{"formula": "MgYAg₂", "sg": "P6₃/mmc", "xc": "r²SCAN", "formation energy [eV/atom]": -0.30}
{"formula": "NbSn₂S₆", "sg": "C2/m", "xc": "rVV10", "formation energy [eV/atom]": -0.67}
{"formula": "Pb₂CaNSb", "sg": "P4/mmm", "xc": "r²SCAN", "formation energy [eV/atom]": -0.20}
{"formula": "FeNiSn", "sg": "F-43m", "xc": "MS-PBEl", "formation energy [eV/atom]": -0.02}
{"formula": "ordered Cd₀.₈Zn₀.₂S", "sg": "R3m", "xc": "PET-MAD-S 1.6 (machine-learned potential)", "formation energy [eV/atom]": -0.85}
{"formula": "V₂Ta₅", "sg": "I4/mmm", "xc": "MACE-MPA-0 (machine-learned potential)", "formation energy [eV/atom]": 0.04}
{"formula": "MgCd₂SnO₄", "sg": "Imm2", "xc": "HSE06", "remark": "doubtful: it includes the strain energy of another functional's geometry", "formation energy [eV/atom]": -1.25}
{"formula": "Cu₅Fe", "sg": "Cmmm", "xc": "PBEsol", "formation energy [eV/atom]": 0.13}
{"formula": "Fe₃SnTe₂", "sg": "P6₃/mmc", "xc": "LDA", "formation energy [eV/atom]": 0.00}
{"formula": "Cu₂HPO₄", "sg": "P1", "xc": "HSE06", "remark": "doubtful: it includes the strain energy of another functional's geometry", "formation energy [eV/atom]": -1.39}
{"formula": "BaAgPTe4", "sg": "I-4", "xc": "HSE06", "formation energy [eV/atom]": -0.50}
{"formula": "Pd₃AuSn₆", "sg": "R-3m", "xc": "PET-OMat-S (machine-learned potential)", "formation energy [eV/atom]": -0.37}
{"formula": "AgCd₂AlSe₄", "sg": "P1", "case": "P1 site ordering, fraction of unlike pairs = 54%", "xc": "PBEsol", "formation energy [eV/atom]": -0.51}
{"formula": "Ag₅Co₂S₄Br", "sg": "Imm2", "xc": "PBEsol", "formation energy [eV/atom]": -0.07}
{"formula": "Sc₃IrCuNiAl₃", "sg": "P-62m", "xc": "PBEsol", "formation energy [eV/atom]": -0.65}
{"formula": "LiVPtZn", "sg": "F-43m", "xc": "PET-OMat-S (machine-learned potential)", "formation energy [eV/atom]": -0.39}
{"formula": "V4FeTe4", "sg": "I4/m", "xc": "mBEEF", "remark": "doubtful: it includes the strain energy of another functional's geometry", "formation energy [eV/atom]": -0.34}
{"formula": "TiNiCu₂", "sg": "P4/nmm", "xc": "PBEsol", "formation energy [eV/atom]": -0.20}
{"formula": "CaAsO3", "sg": "R-3", "xc": "SevenNet-l3i5+D3(BJ) (machine-learned potential)", "formation energy [eV/atom]": -2.00}
{"formula": "rock salt strontia", "sg": "Fm-3m", "measured": "formation enthalpy = -592 kJ/mol (NaCl type, 298 K)", "xc": "HSE06", "formation energy [eV/atom]": -2.80}
{"formula": "TaW₄MoP₆", "sg": "P3m1", "xc": "PBEsol", "formation energy [eV/atom]": 0.03}
{"formula": "BaBi₂Ga₂O₇", "sg": "R32", "xc": "LAK", "remark": "doubtful: it includes the strain energy of another functional's geometry", "formation energy [eV/atom]": -2.00}
{"formula": "Nb5Ni3", "sg": "P4/mmm", "xc": "r²SCAN", "formation energy [eV/atom]": -0.10}
{"formula": "FeNi₄Cu₃", "sg": "P4/mmm", "xc": "PBEsol", "formation energy [eV/atom]": 0.02}
{"formula": "Ti₃MoSi₄", "sg": "Pm", "xc": "LDA", "remark": "doubtful: it includes the strain energy of another functional's geometry", "formation energy [eV/atom]": -0.73}
{"formula": "SrSi4O9", "sg": "C2", "xc": "HSE06", "formation energy [eV/atom]": -2.93}
{"formula": "Ag₂AuSn", "sg": "P3m1", "xc": "LAK", "remark": "doubtful: it includes the strain energy of another functional's geometry", "formation energy [eV/atom]": 0.19}
{"formula": "LaRuSnSi", "sg": "P2₁/m", "xc": "PBEsol", "formation energy [eV/atom]": -0.82}
{"formula": "OsS₂Br₁₂", "sg": "C2/m", "xc": "r²SCAN", "remark": "doubtful: it includes the strain energy of another functional's geometry", "formation energy [eV/atom]": -0.26}
{"formula": "C4H6", "sg": "C2/m", "xc": "RPA@r2SCAN", "formation energy [eV/atom]": 0.07}
{"formula": "Zr₈Zn₂GaPd", "sg": "P422", "xc": "r²SCAN", "formation energy [eV/atom]": -0.34}
{"formula": "ordered NaIn₀.₅Al₀.₅S₂", "sg": "I-4", "xc": "PET-OMat-S (machine-learned potential)", "formation energy [eV/atom]": -1.06}